Computed values

CsRbLi₄I₆ (#12) | DFT (PBEsol) | heat of formation -1.47 eV atom⁻¹
ZnAl₂Se₄ (zinc aluminum selenide) (#121), +2% biaxial strain in (110), no Poisson relaxation | HSE06 hybrid DFT | wavenumber of the lowest-lying optical phonon at the Brillouin zone centre (negative if imaginary) 91.21 cm-1
Ba₂AlAsO₆ (#225) | RPA@r²SCAN | heat of formation -2.64 eV atom⁻¹
ordered Mo₀.₅W₀.₅TiSiGe₃ (#5) | HSE06 hybrid DFT | mean density of states in a window of roughly ±0.4 eV centred on E_F 0.273 states/eV per atom | polycrystalline shear modulus in the Voigt-Reuss-Hill approximation 110.1 GPa | VRH Young's modulus 268.2 GPa | max. Γ phonon freq. (computed cell) 377.7 cm-1 | enthalpy of mixing ΔH_mix from the C2 end members WTiSiGe₃ and MoTiSiGe₃ -0.187 meV/atom | Poisson's ratio (Voigt–Reuss–Hill average) 0.217
Ga3AlN2As2 (Cmm2) | DFT-LDA | heat of formation -0.37 eV atom⁻¹
RbRhS₂ (#166) | DFT (PBEsol) | polycrystalline shear modulus in the Voigt-Reuss-Hill approximation 39.19 GPa | VRH Young's modulus 99.35 GPa | second-order elastic constant C11 153.3 GPa | second-order elastic constant C12 46.50 GPa | second-order elastic constant C13 42.53 GPa
zinc-blende BeS (F-43m), +1% biaxial strain in the (110) plane | PET-OMat-S (machine-learned potential) | volume 14.7 Å^3/atom
CaNi₂As₂ (#139) | DFT (PBEsol) | intrinsic resistivity at 300 K 22.4 μΩ-cm